Computed values

When a N antisite on the B site in h-boron nitride (at the measured lattice, charge -1, spin 1/2, about Cs symmetry, nucleus: N with 1 N at 1.42 Å and 2 B at 1.43 to 1.47 Å, 1.42 Å from the atom with the most spin, mean of 2 alike) is calculated with HSE06 (remark: a lower, rearranged state exists), the ¹⁴N A-tensor eigenvalue of smallest magnitude is -2.49 MHz, the principal component of A(¹⁴N) with the second-largest magnitude is -5.46 MHz, the largest-magnitude principal component of the nitrogen-14 hyperfine interaction is -6.28 MHz and the part of the ¹⁴N hyperfine constant a_iso due to core-electron spin polarization is -0.09 MHz.